DFT results

Formula & Space group & System & Method & Remark & Result \\
\hline
Y$_2$IrNi & Amm2 & (010)-oriented surface, thickness t = 3.9 Å & MGGAC & - & DOS within ~0.2 eV of E$_F$ 0.632 states/eV per atom \\
RhTeS$_2$ & R$\bar{3}$m & (11$\bar{2}$0)-oriented surface, thickness t = 8.8 Å & r²SCAN & - & DOS within ~0.2 eV of E$_F$ 0.292 states/eV per atom \\
Hf$_3$TaSe$_8$ & P2/m & two-dimensional (2D) nanosheet, number of layers: 1 & rev-vdW-DF2 & - & DOS within ~0.2 eV of E$_F$ 0.296 states/eV per atom \\
Zr3RhPd2Al3 & P-62m & (10-10) surface, 18.5 Å film & GGA-PBEsol & - & DOS within ~0.2 eV of E$_F$ 0.750 states/eV per atom \\
AgCu$_7$ & P4/mmm & (110)-oriented surface, thickness t = 7.4 Å & GGA-PBEsol & doubtful & DOS within ~0.2 eV of E$_F$ 0.386 states/eV per atom \\
BaSrAl$_2$ & Cmcm & (110)-oriented surface, thickness t = 4.4 Å & LDA & - & DOS within ~0.2 eV of E$_F$ 0.694 states/eV per atom \\
Y$_3$RuAu$_2$ & P4/mmm & (101)-oriented surface, thickness t = 9.9 Å & r²SCAN & - & DOS within ~0.2 eV of E$_F$ 0.663 states/eV per atom \\
NbVFe$_2$ & P4/mmm & (110)-oriented surface, thickness t = 7.9 Å & r²SCAN & doubtful & DOS within ~0.2 eV of E$_F$ 0.913 states/eV per atom; spin polarization near the Fermi level -28.08 %; maximum atom-resolved spin moment 2.282 μB \\